Q: What does r2SCAN give for As incorporated on the O sublattice in m-hafnium oxide (threefold O site, charge +5, As relaxed off the site, like an interstitial beside a vacancy)?
A: The distance from As to O (the 5th nearest O among the neighbors of As and of its starting site) is 3.29 Å, the stretching force constant between As and O (the 5th nearest O among the neighbors of As and of its starting site) is -0.6 eV/Å², the distance from As to O (the 6th nearest O among the neighbors of As and of its starting site) is 3.29 Å, the stretching force constant between As and O (the 6th nearest O among the neighbors of As and of its starting site) is 0.1 eV/Å², the distance from As to Hf (the 3rd nearest Hf among the neighbors of As and of its starting site) is 3.62 Å and the stretching force constant between As and Hf (the 3rd nearest Hf among the neighbors of As and of its starting site) is 1.3 eV/Å².